DFT results

We ran r2SCAN+rVV10 on beryllium oxide (11-20) [P6_3mc] with a niobium arsenide (101) [I4_1md] overlayer (remark: this method failed a lab check: work of separation) and found that its work of separation per unit area is 0.59 J/m^2.
We ran r2SCAN+rVV10 on ruthenium(0001) [P6_3/mmc] with a niobium-germanium(111) [Pm-3n] overlayer and found that its work of separation per unit area is 4.36 J/m^2, its shortest nearest-neighbour distance across the interface is 2.47 Å and its CPD is -1.48 eV.
When copper indium telluride (110) [I-42d] with a trinickel silicide (110) [Pm-3m] overlayer is calculated with r2SCAN+rVV10 (remark: this method failed a lab check: work of separation), the work of separation per unit area is 2.30 J/m^2.
When RbTbS2(0001) [R-3m] with a SiGe(110) [F-43m] overlayer is calculated with r2SCAN+rVV10, the work of separation per unit area is 0.34 J/m^2, the shortest nearest-neighbour distance across the interface is 3.57 Å and the interfacial dipole shift is 3.11 eV.
When cobalt(0001) on top of Sr-ended strontium zirconate (101) is calculated with r2SCAN+rVV10 (remark: this method failed a lab check: a work of adhesion's change between two substrates), the interface separation energy is 1.42 J/m^2, the interfacial work of adhesion (bounded above by 2γ of the metal) is 1.42 J/m^2 and the contact angle θ is 116 °.
When Cmcm YSi(010) on P-3m1 PtSe2(0001) is calculated with r2SCAN+rVV10, the work of separation per unit area is 1.47 J/m^2, the shortest nearest-neighbour distance across the interface is 2.78 Å and the CPD is -2.45 eV.
When BaPdS2(110) [Cmcm] with a cobalt monosilicide (111) [P2_13] overlayer is calculated with r2SCAN+rVV10 (remark: this method failed a lab check: work of separation), the work of separation per unit area is 1.69 J/m^2.
When TbHg(100) [Pm-3m] with a dicobalt boride (211) [I4/mcm] overlayer is calculated with r2SCAN+rVV10, the work of separation per unit area is 3.98 J/m^2, the shortest nearest-neighbour distance across the interface is 2.57 Å and the CPD is 1.59 eV.
When AlInAs2(100) [P-4m2] [zincblende (110)] with an indium phosphide (110) [F-43m] overlayer is calculated with r2SCAN+rVV10, the work of separation per unit interface area is 1.82 J/m^2, the smallest atom-to-atom distance between the two slabs is 2.37 Å and the potential step due to the interface dipole is -0.11 eV.
When V2B3(111) [Cmcm] with a hafnium(0001) [P6_3/mmc] overlayer is calculated with r2SCAN+rVV10, the work of separation per unit area is 4.44 J/m^2, the shortest nearest-neighbour distance across the interface is 2.27 Å and the CPD is -0.22 eV.
We ran r2SCAN+rVV10 on tungsten diselenide (0001) [P6_3/mmc] with a sodium oxide (111) [Fm-3m] overlayer and found that its work of separation per unit area is 0.32 J/m^2, its shortest nearest-neighbour distance across the interface is 3.06 Å and its interfacial dipole shift is -1.04 eV.
When sodium(110) on top of hafnium disilicide (101) is calculated with r2SCAN+rVV10 (remark: this method failed its lab check), the interface separation energy is 1.16 J/m^2, the interfacial work of adhesion (bounded above by 2γ of the metal) is 0.53 J/m^2 and the contact angle θ is 0 °.